Formula; Space group; Case; Method; Remark; Result
AlGa5N5As; P3m1, #156; at a pressure of 12 GPa; LDA; -; density of states within about 0.4 eV of the Fermi energy 0.125 states/eV per atom
sodium lutetium telluride NaLuTe2; P3m1, #156; P3m1 configuration, 25% heteroatomic pairs; r2SCAN; -; "density of states within about 0.4 eV of the Fermi energy 0.394 states/eV per atom; energy relative to the P63/mmc ordering 327.6 meV atom⁻¹"
CaPdGa; P21/c; +3% biaxial strain in the (100) plane; N12; -; density of states within about 0.4 eV of the Fermi energy 0.434 states/eV per atom
molybdenum tungsten nickel silicide MoW3NiSi7; Pmm2, #25; -; r2SCAN; -; density of states within about 0.4 eV of the Fermi energy 0.473 states/eV per atom
tungsten niobium selenide W3NbSe8; P-6m2, #187; -; rev-vdW-DF2; -; density of states within about 0.4 eV of the Fermi energy 0.254 states/eV per atom
L12 LuGa3; -; in the UGa3 lattice; LDA; -; density of states within about 0.4 eV of the Fermi energy 0.389 states/eV per atom
VMo3S7Se; Cm, #8; under uniaxial strain of -2% in the [001] direction; rVV10; -; "density of states within about 0.4 eV of the Fermi energy 0.348 states/eV per atom; strain energy 4.237 meV atom⁻¹; uniaxial normal stress (compression negative) -3.665 GPa"
hafnium niobium telluride Hf2NbTe6; P-31m, #162; P-31m configuration, 67% heteroatomic pairs; r2SCAN+D3(BJ); -; density of states within about 0.4 eV of the Fermi energy 0.506 states/eV per atom
lanthanum ruthenium nitride LaRuN2; P3121, #152; in the LaFeN2 lattice; PBEsol; -; density of states within about 0.4 eV of the Fermi energy 0.625 states/eV per atom
niobium aluminum nitride Nb3AlN2; P63/mmc, #194; under biaxial strain of -3% in the (0001) plane; LDA; -; density of states within about 0.4 eV of the Fermi energy 0.586 states/eV per atom
ordered Sn0.125Si0.875; R-3m, #166; -; vdW-DF2; -; density of states within about 0.4 eV of the Fermi energy 0.172 states/eV per atom
Zr2V2SSe7; P3m1, #156; -; SOGGA; -; "density of states within about 0.4 eV of the Fermi energy 0.503 states/eV per atom; spin polarization near E_F -12.16 %; largest on-site spin moment 0.978 Bohr magnetons"
intermetallic ZrIrCuAl; F-43m, #216; -; vdW-DF-cx; -; density of states within about 0.4 eV of the Fermi energy 0.611 states/eV per atom
lanthanum iron palladium germanide La2FePdGe4; Amm2, #38; non-spin-polarized; SOGGA; -; density of states within about 0.4 eV of the Fermi energy 0.791 states/eV per atom
Ga4AlBN4Sb2; Cm, #8; -; r2SCAN+SOC; -; density of states within about 0.4 eV of the Fermi energy 0.141 states/eV per atom
tantalum molybdenum nitride Ta5Mo3N8; Amm2, #38; -; rVV10; -; density of states within about 0.4 eV of the Fermi energy 0.414 states/eV per atom
ZrW2MoSe3S5; Pm, #6; under uniaxial strain of +1% in the [100] direction; optB88-vdW; -; density of states within about 0.4 eV of the Fermi energy 0.299 states/eV per atom
cobalt nickel germanide Co7NiGe4; C2/m, #12; -; optB88-vdW; -; "density of states within about 0.4 eV of the Fermi energy 1.024 states/eV per atom; spin polarization near E_F -16.34 %; largest on-site spin moment 0.816 Bohr magnetons"
Ni12Ag3Sn; P4/mmm; -; PBEsol; -; "density of states within about 0.4 eV of the Fermi energy 1.391 states/eV per atom; spin polarization near E_F -39.98 %; largest on-site spin moment 0.541 Bohr magnetons"
nickel indium gallium nitride Ni6InGaN; P42/mmc, #131; -; r2SCAN; -; "density of states within about 0.4 eV of the Fermi energy 0.590 states/eV per atom; energy relative to the F-43m ordering -13.13 meV atom⁻¹"
zirconium niobium selenide ZrNb3Se8; R-3m, #166; under biaxial strain of +1.2% in the (0001) plane; GFN1-xTB (tight binding); doubtful: it relaxed to a cell whose proportions differ from the given one's by over 8%; "density of states within about 0.4 eV of the Fermi energy 1.112 states/eV per atom; strain energy 1.699 meV atom⁻¹; average in-plane stress (tensile positive) 0.792 GPa"
Hf6NO; P-3, #147; under biaxial strain of -1% in the (0001) plane; PBEsol; -; "density of states within about 0.4 eV of the Fermi energy 0.539 states/eV per atom; strain energy 3.057 meV atom⁻¹; average in-plane stress (tensile positive) -2.980 GPa"
intermetallic Hf2Zr2Pt3Au; Fmm2, #42; -; HSE06; -; density of states within about 0.4 eV of the Fermi energy 0.705 states/eV per atom
intermetallic Ni3Zn2PtCu9; Cm, #8; -; r2SCAN; -; density of states within about 0.4 eV of the Fermi energy 0.502 states/eV per atom